DFT results

crystal, symmetry, case, theory, result
AgAl4Co2Ni, Pmmm, -, GGA-PBE, electronic DOS in a window of about ±0.4 eV centered on the Fermi energy 0.455 states/eV per atom; spin polarization near E_F -0.11 %; maximum spin magnetic moment on a single atom 0.516 μ_B
CoCuAl2, P4/mmm, "neutral Cu-on-Co antisite, 32-atom cell", DFT-LDA, electronic DOS in a window of about ±0.4 eV centered on the Fermi energy 0.408 states/eV per atom; maximum spin magnetic moment on a single atom 0.004 μ_B
AuITe2, Pmma, -, GGA-PBEsol, electronic DOS in a window of about ±0.4 eV centered on the Fermi energy 0.202 states/eV per atom
HfZrC2, R-3m, "Mo substituting for Hf, 1 in 7", GGA-PBE, electronic DOS in a window of about ±0.4 eV centered on the Fermi energy 0.212 states/eV per atom